DFT results

Compound & Symmetry & Case & Functional & Remark & Highest-frequency Γ mode without LO–TO splitting [cm-1] \\
\hline
Rb2CdZnSb2 & P-6m2 & - & BEEF-vdW & without LO-TO splitting & 161 \\
MgZrGa2 & P4/mmm & - & MACE-MPA-0 (machine-learned potential) & without LO-TO splitting & 268 \\
CoSnSi & P2_1/m & - & hybrid DFT (HSE06) & without LO-TO splitting & 419 \\
Na2MgTiTe4 & P2/m & - & DFT (r2SCAN) & without LO-TO splitting & 240 \\
V2Fe & P-3m1 & in the unit cell of V2Ru & PET-OMat-S (machine-learned potential) & without LO-TO splitting & 253 \\
GeSi5 & Cmc2_1 & - & DFT (r2SCAN) & without LO-TO splitting & 526 \\
CuAgSn & P4/nmm & - & BEEF-vdW & without LO-TO splitting & 166 \\
Pd2In3 & P-3m1 & +2% uniaxial deformation along [11-20] & hybrid DFT (HSE06) & doubtful: differences from other cells or methods may come from unequal k-meshes, smearings or other settings; without LO-TO splitting & 187 \\
Ag2CdZrS4 & I-42m & (100) biaxial strain, ε∥ = -1.5%, ε⊥ = 0 & hybrid DFT (HSE06) & without LO-TO splitting & 374 \\
Rh2CuSi & Fm-3m & - & PET-MAD-S 1.6 (machine-learned potential) & without LO-TO splitting & 254 \\
SnPbInI7 & Cm & - & DFT (r2SCAN) & without LO-TO splitting & 171 \\
Sn2PtS3Se3 & P3m1 & at 2 GPa & r2SCAN+D3(BJ) & without LO-TO splitting & 348 \\
SrCuGa2Sn & Imm2 & - & SevenNet-l3i5 (machine-learned potential) & without LO-TO splitting & 211 \\
Na2BaPtO4 & I-4m2 & - & DFT (r2SCAN) & without LO-TO splitting & 696 \\
AlZrTa & Cmme & - & PET-OMAD-S (machine-learned potential) & without LO-TO splitting & 310 \\
RbHgInBr6 & P312 & in the unit cell of CsHgInBr6 & DFT (r2SCAN) & without LO-TO splitting & 177 \\
B2 PdIn & - & +2.25% [111] uniaxial strain, lateral dimensions fixed & LDA+SOC & without LO-TO splitting & 148 \\
Lu4S & R-3m & - & MACE-MPA-0 (machine-learned potential) & without LO-TO splitting & 289 \\
Gd3ScC & Pm-3m & - & DFT (PBEsol) & without LO-TO splitting & 247 \\
InGa4P2As3 & R3m & +2.4% (0001) biaxial strain & hybrid DFT (HSE06) & without LO-TO splitting & 371 \\
GeAs4STe6 & P-3m1 & in the unit cell of GeSb4STe6 & r2SCAN+rVV10 & without LO-TO splitting & 216 \\
LiRuO3 & P2_1/m & - & MACE-MPA-0 (machine-learned potential) & doubtful: it relaxed to a cell whose proportions differ from the given one's by over 8%; without LO-TO splitting & 733 \\
Ni5Al3 & Cmmm & +1% (010) biaxial strain & EAM (force field) & without LO-TO splitting & 401 \\
In2SnS & I-42d & +1.5% (001) biaxial strain & PET-OMat-S (machine-learned potential) & without LO-TO splitting & 205 \\
Hf3BN2 & Immm & -0.75% biaxial strain in the (001) plane & CHGNet 0.3.0 (machine-learned potential) & without LO-TO splitting & 561 \\
Pd2Cu3In3 & P-62m & in the unit cell of Pd2Au3In3 & PET-OMat-S (machine-learned potential) & without LO-TO splitting & 146 \\
YBS3 & C2/m & +2.25% (001) biaxial strain & hybrid DFT (HSE06) & without LO-TO splitting & 688 \\
LaInS2 & R-3m & - & DFT (LDA) & without LO-TO splitting & 237 \\
CsCaCO3F & P-6m2 & - & DFT (PBEsol) & without LO-TO splitting & 1461 \\
CuZn2GaTe4 & I-42m & - & DFT (PBEsol) & without LO-TO splitting & 200 \\
InMnVH6 & P312 & - & DFT (PBEsol) & without LO-TO splitting & 1578 \\
Ca2ZnGa & Fm-3m & - & DFT (r2SCAN) & without LO-TO splitting & 196 \\